Computed values

compound  space group  case  functional  remark  result
gaseous SnH(OMe)3  -  name: hydridotrimethoxotin  ωB97M-V//ωB97X-D3(BJ)  not checked against measurements  vertical ionization energy 10.02 eV; adiabatic ionization energy 9.18 eV; adiabatic electron affinity 0.70 eV; anion vertical detachment energy 2.38 eV
Cl on O's site in amorphous In-Ga oxide (In:Ga = 3:1)  -  mean over sites  HSE06  a learned potential made the glass; not checked against measurements  reaction energy of filling the O vacancy (negative if favourable) (from ½Cl2, charge +2 when empty and +1 when filled, Fermi level at the conduction band minimum) -0.89 eV
Cu  -  substitutional vanadium atom  r²SCAN  the same calculation in PBEsol missed its lab check  isotropic principal value of the elastic dipole (positive if it expands the crystal) 4.0 eV
a-Al$_{2}$O$_{3}$/a-InGaZnO$_{4}$ interface with a nearby oxygen vacancy  -  6.4 Å into the amorphous InGaZnO4 from interface 1, total charge +1, reaction: H in the O vacancy → the vacancy + H on a nearby anion  r²SCAN + transition-state theory with a kT/h prefactor  one path at one site in one model; may include a change elsewhere in the stack; not checked against measurements  log10 of the zero-point-corrected forward rate per second (at 125 °C) 2.6; log10 of the zero-point-corrected forward rate per second (at 400 °C) 7.1
ionizing collision of an electron with a free CrO$_{2}$Br molecule producing CrO$_{2}$ + Br⁺ + 2e  -  -  r²SCAN-D4//ωB97X-D3(BJ)  not checked against measurements  thermochemical threshold energy at 0 K 15.31 eV
H interstitial in amorphous In-Zn-O (In:Zn = 2:1)  -  electron chemical potential at the CBM, ½H$_{2}$ as the reservoir  HSE06 (relaxed in HSE06)  a learned potential made the glass; the activation energy is too high, to judge by measurements  standard deviation over samples of the lowest formation energy plus long-range migration barrier (charge +1) 0.06 eV
second intermediate in the aqueous cleavage of the Si-Si bond of SiH2(OH)-SiH2OH (a cluster model of silicon) by HF2⁻  -  3 further explicit waters, etchant at 1 mol/L, associative path; at this point: with the bond broken and a new group on the center  B3LYP-D4/C-PCM  -  Si-Si distance (bond to the leaving group) 4.162 Å; Si-F distance (new bond) 1.631 Å; angle between the new bond and the bond to the leaving group 99 degrees
free-standing (101) slab of tetragonal (P42/nmc) HfO$_{2}$ with 5 cation layers  -  O exchanged for NH on both surfaces at 2 per 45 Å² each, indexed to lattice parameters 3.6, 3.6 and 5.2 Å  r²SCAN+rVV10  not checked against measurements; it may have no barrier to the lower form; only metastable  surface stress along the cell's 7.13 Å edge (positive if tensile) 5.84 N/m; surface stress perpendicular to the cell's 7.13 Å edge (positive if tensile) 5.38 N/m; magnitude of the shear surface stress along the cell's 7.13 Å edge 0.01 N/m
the gas-phase dissociative electron attachment e⁻ + MoEtCl4 → MoCl4 + C2H5⁻  -  -  PBE0-D3(BJ)//ωB97X-D3(BJ)  not checked against measurements  thermochemical threshold energy at 0 K 1.29 eV
an O vacancy near the interface of Al2O3 on 4H-SiC(0001)  -  0.5 Å into the amorphous Al2O3 from interface 2, the C face, (000-1), of 4H-SiC against Al2O3, at a site bonded to 1 Al + 1 C, Fermi level at the VBM of 4H-SiC, against O2 molecules  HISS  one site in one model; a lower structure may be missing; not checked against measurements  formation energy (charge +2) 2.67 eV
gas-phase dissociative ionization e⁻ + SnMeBr → SnBr⁺ + CH3 + 2 e⁻  -  -  PBE0-D3(BJ)//ωB97X-D3(BJ)  not checked against measurements  thermochemical threshold energy at 0 K 9.40 eV
crystalline InGaZnO$_{4}$ (R3m) at a substitutional Ta doping level of 3.1×10²¹/cm³ (Zn-site fraction 25%)  -  crystalline, separate Ga and Zn layers, periodic dopants (q = 0, site sym. m), undoped r2SCAN cell, w/o SOC  HSE06 on r²SCAN geometries  not checked against measurements; another form is close in energy, and other methods may prefer it  magnetic moment per dopant 1.14 μB; magnetic moment on Ta 0.76 μB; magnetic moment on Ta's neighbors 0.02 μB
thiophene adsorbed on Si(100)-(2×1), with one H on each dimer atom  -  coverage 0.85 per nm², intact  rev-vdW-DF2//r²SCAN+rVV10  not checked against measurements  adsorption energy (negative if bound) -0.30 eV
ScNiSi$_{3}$  Cmmm, No. 65  r2SCAN-relaxed structure, c < a < b  r²SCAN  -  mean Fermi velocity 6.89 ×10⁵ m/s
single F atom on pristine α-Al$_{2}$O$_{3}$(0001)  -  -  HSE06//r²SCAN+rVV10  the same calculation in r2SCAN+rVV10 missed its lab check on barriers  hopping diffusion barrier in the easiest direction 2.050 eV
Ca4In2N  I41/amd  r2SCAN structure  GGA-PBEsol  -  ballistic conductance per area (across the (001) plane) 0.0477 ×10¹⁵ S/m²; ballistic conductance per area (across the (100) plane) 0.244 ×10¹⁵ S/m²; ballistic conductance per area (across the (110) plane) 0.265 ×10¹⁵ S/m²; ballistic conductance per area (across the (101) plane) 0.242 ×10¹⁵ S/m²; ballistic conductance per area (across the (111) plane) 0.264 ×10¹⁵ S/m²
amorphous form of InGaZnO$_{4}$  -  H atom (neighbours Zn at 1.80 Å (which has 4 O), Zn at 1.88 Å (3 O), In at 2.06 Å (4 O); nearest O at 2.61 and 2.76 Å) at an O vacancy holding one H (charge +1; as H on metal; the missing O was bonded to 1 In and 3 Zn; nearest metals Zn at 1.9 Å, Zn at 2.0 Å, In at 2.0 Å, Zn at 2.8 Å and Zn at 3.3 Å)  HSE06 on r²SCAN geometries  such values missed their lab check, which had only other elements; a learned potential made the glass; includes a lasting rearrangement of the glass  quadrupole coupling C_Q of ²H -0.036 MHz; field-gradient asymmetry η 0.32
gas-phase dissociative electron attachment e⁻ + SnEtCl3 → SnEtCl2 + Cl⁻  -  -  ωB97M-V//ωB97X-D3(BJ)  not checked against measurements  thermochemical threshold energy at 0 K 0.17 eV
amorphous InGaZnO_x (In/Ga/Zn molar ratio 5/1/6)  -  O atom (bonded to 1 In, 1 Ga and 2 Zn at 1.86 to 2.24 Å), quenched structure 3, no defects  r²SCAN  such values missed their lab check; a learned potential made the glass  quadrupole coupling C_Q of ¹⁷O -3.99 MHz; field-gradient asymmetry η 0.88
gas-phase reaction Al(C2H5)2(acac) → Al(C2H5)(acac) + C2H5  -  acac: acetylacetonate  a collision-limit estimate on r²SCAN-D4//PBE0-D3(BJ) with Lindemann falloff  not checked against measurements  log10 of an upper bound on the rate constant in s⁻¹ (300 °C, in 100 Pa of N2) -5.5
alpha-quartz SiO$_{2}$  -  vacancy–boron defect pair (VO–BSi), total magnetic moment 1 μB for q = 0 and 0 μB for q = -1  r²SCAN + one-dimensional multiphonon theory with HSE06 coupling  the pair isn't bound at some charges; one vibration describes it poorly; near or past the s-wave limit, so it only shows fast capture; depends on where the coupling is taken; such values missed their lab check badly, and real capture can be far faster  direct multiphonon capture cross-section at 300 K (electron capture at charge 0) 1.7e-13 cm²
β-ZrF4(100) with one added ZrF4 unit  -  reaction Zr* + 4 F* + 3 HCl(g) → ZrFCl3(g) + 3 HF(g) at the added Zr atom (originally bonded to 6 F), 1.54 nm² cell  r²SCAN+rVV10  this method missed its lab check on which materials etch  overall reaction energy per atom removed 2.63 eV
gas-phase reaction Al(C2H5)2Cl → Al(C2H5)2 + Cl  -  -  rev-vdW-DF2//PBE0-D3(BJ)  not checked against measurements  reaction enthalpy at 298 K 493.6 kJ/mol
amorphous Al$_{2}$SiO$_{5}$ network  -  one Ar atom, one amorphous cell, at its Al5Si2O7 ring bottleneck, nearest atom 1.48 Å from the center in the gas-free matrix, minimum penetrant–matrix distance Ar–O 2.46 Å  PBE0-D3(BJ) on r²SCAN+rVV10 geometries  not checked against measurements; a learned potential made the glass; bonds of the glass change; counted from a lower form of the glass  barrier to diffusion (highest point of the easiest path through the glass, relative to the lowest site) 1.83 eV